Calculated properties

## ordered Sr0.5Ca0.5Au (space group Fm-3m, no. 225)
optPBE-vdW results
lowest optical-branch frequency at the BZ center (negative for an imaginary mode): 49.32 1/cm

## Ba3Y (space group Pmm2, no. 25)
r²SCAN results
average volume per atom: 51.9 Å³ per atom